Task: estimate the PBEsol result for IrPtGe2 (Pmn21, #31).
Answer: DOS within ~0.2 eV of EF 0.150 states/eV per atom

Q: What does GFN1-xTB (tight binding) give for InGa4AlAs6 (P3m1, #156) (remark: without LO-TO splitting)?
A: The ω_max(Γ) is 338 cm^-1.